Fe5SiB2 in I4/mcm, (105) surface / PBEsol / E$_{surf}$: 2.89 J m⁻²
(01$\bar{1}$2)-oriented trigonal Cr$_{2}$Mn surface in P$\bar{3}$m1, No. 164 / r2SCAN+rVV10 / E$_{surf}$: 2.26 J m⁻²
orthorhombic CdPo (cadmium polonide) in Pnnm, No. 58, (110) surface / PBEsol / E$_{surf}$: 0.18 J m⁻²
(0001)-oriented trigonal AsMn$_{3}$Sb surface in P3m1, No. 156 / r2SCAN+rVV10 / E$_{surf}$: 0.89 J m⁻²
(10$\bar{1}$)-oriented monoclinic B$_{5}$CSi surface in C2/m, No. 12 / r2SCAN / E$_{surf}$: 2.75 J m⁻²
(0001)-oriented rhombohedral Mg$_{2}$Mn$_{3}$O$_{8}$ surface in R$\bar{3}$m, No. 166 / r2SCAN / E$_{surf}$: 0.97 J m⁻²
NaCrP2S6 in Fdd2, (100) surface / r2SCAN / E$_{surf}$: 0.41 J m⁻²
(331)-oriented cubic F$_{6}$GeRa surface in F$\bar{4}$3m, No. 216 / r2SCAN / E$_{surf}$: 0.33 J m⁻²